{"formula": "tetragonal Al2AsBP2", "sg": "I-4m2, tetragonal", "case": "(100)-oriented surface, 5.5 Å thin film", "xc": "HSE06 hybrid DFT", "remark": "doubtful: it includes the strain energy of another functional's geometry", "surface energy per unit area [J m-2]": 0.98}
{"formula": "monoclinic indium gallium aluminum arsenide (InGa3Al2As6)", "sg": "C2, monoclinic", "case": "(100)-oriented surface, 12.1 Å thin film", "xc": "HSE06 hybrid DFT", "surface energy per unit area [J m-2]": 0.73}
{"formula": "CaY3Bi4", "sg": "P2/c", "case": "(110) surface, 11.2 Å film", "xc": "optB88-vdW", "remark": "doubtful: it includes the strain energy of another functional's geometry", "surface energy per unit area [J m-2]": 0.82}
{"formula": "tetragonal intermetallic Ti3MoCo2", "sg": "P4/mmm, tetragonal", "case": "(101)-oriented surface, 11.4 Å thin film", "xc": "DFT (PBEsol)", "surface energy per unit area [J m-2]": 2.77}
{"formula": "tetragonal intermetallic HfMo2Ga2", "sg": "P4/mbm, tetragonal", "case": "(100)-oriented surface, 10.3 Å thin film", "xc": "DFT (PBEsol)", "surface energy per unit area [J m-2]": 2.71}
{"formula": "Ge2SeTe", "sg": "R3m", "case": "(11-20) surface, 8.2 Å film", "xc": "DFT-LDA", "remark": "doubtful: it includes the strain energy of another functional's geometry", "surface energy per unit area [J m-2]": 0.44}
{"formula": "Rb2PtH6", "sg": "Fm-3m", "case": "(110) surface, 6.0 Å film", "xc": "rVV10", "remark": "doubtful: it includes the strain energy of another functional's geometry", "surface energy per unit area [J m-2]": 0.27}
{"formula": "hexagonal yttrium copper aluminum silicide (Y3CuAl3Si2)", "sg": "P-62m, hexagonal", "case": "(10-10)-oriented surface, 11.9 Å thin film", "xc": "DFT-LDA", "remark": "doubtful: it includes the strain energy of another functional's geometry", "surface energy per unit area [J m-2]": 1.45}
{"formula": "orthorhombic perovskite scandium orthoaluminate", "case": "(100)-oriented surface, 10.4 Å thin film", "xc": "DFT (PBEsol)", "surface energy per unit area [J m-2]": 1.73}
{"formula": "tetragonal intermetallic Ti2CoGa", "sg": "P4/mmm, tetragonal", "case": "(110)-oriented surface, 9.8 Å thin film", "xc": "DFT (PBEsol)", "surface energy per unit area [J m-2]": 1.84}
{"formula": "hexagonal intermetallic La3CoGa3Sn2", "sg": "P-62m, hexagonal", "case": "(10-10)-oriented surface, 19.2 Å thin film", "xc": "GAM", "remark": "doubtful: it includes the strain energy of another functional's geometry", "surface energy per unit area [J m-2]": 0.63}
{"formula": "tetragonal tripotassium orthovanadate", "sg": "I-42m, tetragonal", "case": "(100)-oriented surface, 5.6 Å thin film", "xc": "PET-OMat-S+D3(BJ) (machine-learned potential)", "surface energy per unit area [J m-2]": 0.44}
{"formula": "trigonal Pb3Se2Te", "sg": "P-3m1, trigonal", "case": "(11-20)-oriented surface, 4.4 Å thin film", "xc": "DFT (PBEsol)", "surface energy per unit area [J m-2]": 0.27}
{"formula": "TaPd3", "sg": "Pmmn", "case": "(100) surface, 11.3 Å film", "xc": "HISS", "remark": "doubtful: it includes the strain energy of another functional's geometry", "surface energy per unit area [J m-2]": 1.91}
{"formula": "tetragonal intermetallic Ti3TaRu4", "sg": "P4/mmm, tetragonal", "case": "(110)-oriented surface, 6.5 Å thin film", "xc": "HSE06 hybrid DFT", "remark": "doubtful: it includes the strain energy of another functional's geometry", "surface energy per unit area [J m-2]": 2.86}
{"formula": "orthorhombic intermetallic TiMo3", "sg": "Cmmm, orthorhombic", "case": "(010)-oriented surface, 4.5 Å thin film", "xc": "DFT (PBEsol)", "surface energy per unit area [J m-2]": 2.83}
{"formula": "rhombohedral intermetallic NiCuAl3", "sg": "R3m, rhombohedral", "case": "(11-20)-oriented surface, 6.9 Å thin film", "xc": "SevenNet-0 (machine-learned potential)", "surface energy per unit area [J m-2]": 1.15}
{"formula": "rhombohedral intermetallic AgInSn", "sg": "R3m, rhombohedral", "case": "(11-20)-oriented surface, 6.7 Å thin film", "xc": "HSE12s", "remark": "doubtful: it includes the strain energy of another functional's geometry", "surface energy per unit area [J m-2]": 0.31}
{"formula": "rhombohedral lanthanum iron silicide (LaFeSi2)", "sg": "R-3m, rhombohedral", "case": "(11-20)-oriented surface, 3.9 Å thin film", "xc": "DFT (PBEsol)", "surface energy per unit area [J m-2]": 1.64}
{"formula": "SrHfB2C2", "sg": "P-3m1", "case": "(11-20) surface, 4.4 Å film", "xc": "DFT (PBEsol)", "surface energy per unit area [J m-2]": 1.44}
{"formula": "W2MoVO8", "sg": "Cmm2", "case": "(010) surface, 10.2 Å film", "xc": "r2SCAN meta-GGA", "surface energy per unit area [J m-2]": 1.39}
{"formula": "monoclinic AtCaHO", "sg": "C2/m, monoclinic", "case": "(010)-oriented surface, 8.3 Å thin film", "xc": "TM", "remark": "doubtful: it includes the strain energy of another functional's geometry", "surface energy per unit area [J m-2]": 0.38}
{"formula": "Hf2Co2Au", "sg": "P4/mbm", "case": "(100) surface, 10.4 Å film", "xc": "HSE03", "remark": "doubtful: it includes the strain energy of another functional's geometry", "surface energy per unit area [J m-2]": 2.11}
{"formula": "rhombohedral InSbTe2", "sg": "R-3m, rhombohedral", "case": "(10-10)-oriented surface, 7.7 Å thin film", "xc": "MACE-MPA-0 (machine-learned potential)", "surface energy per unit area [J m-2]": 0.21}